DFT results

PtGe2SSe2 in P3m1 by hybrid DFT (HSE06) (remark: doubtful: it includes the strain energy of another functional's geometry) → formation energy per atom -0.06 eV atom⁻¹
Hf5Bi4 in I4/m by r2SCAN+rVV10 (remark: doubtful: it includes the strain energy of another functional's geometry) → formation energy per atom -0.20 eV atom⁻¹
BiSbO4 (bismuth antimonate) in Cmmm by SCAN → formation energy per atom -1.37 eV atom⁻¹
Ga5Al3Se7S in P3m1 by r2SCAN+D3(BJ) → formation energy per atom -0.75 eV atom⁻¹
GdZn2SiGe in P4/nmm by DFT (r2SCAN) (remark: doubtful: it includes the strain energy of another functional's geometry) → formation energy per atom -0.37 eV atom⁻¹
Cu2CoAl3 in P4/mmm by SevenNet-l3i5 (machine-learned potential) (remark: doubtful: it relaxed to a cell whose proportions differ from the given one's by over 8%) → formation energy per atom -0.38 eV atom⁻¹
Ir4MgZnTi2 in I4/mmm by DFT (PBEsol) → formation energy per atom -0.67 eV atom⁻¹
ZnCu7 in Fm-3m by DFT (r2SCAN) → formation energy per atom -0.03 eV atom⁻¹
Na2BePbP2 in P3m1 by N12 → formation energy per atom -0.17 eV atom⁻¹
Ba2Pb2As2O in I4/mmm by r2SCAN+rVV10 (remark: doubtful: it includes the strain energy of another functional's geometry) → formation energy per atom -1.11 eV atom⁻¹
AlBNSb in P3m1 by DFT (r2SCAN) → formation energy per atom -0.09 eV atom⁻¹
ScO2 in Fm-3m by DFT (LDA) → formation energy per atom -3.00 eV atom⁻¹
Nb2In in Cmcm by MACE-MPA-0 (machine-learned potential) → formation energy per atom 0.04 eV atom⁻¹
InAl3P4 in P-4m2 by PBEsol+D3 (remark: doubtful: it includes the strain energy of another functional's geometry) → formation energy per atom -0.48 eV atom⁻¹
SrMg4Ge3 in P4/mmm by PBEsol+D3(BJ) (remark: doubtful: it includes the strain energy of another functional's geometry) → formation energy per atom -0.43 eV atom⁻¹
CrCo in Pnma by RPA@r2SCAN → formation energy per atom 0.14 eV atom⁻¹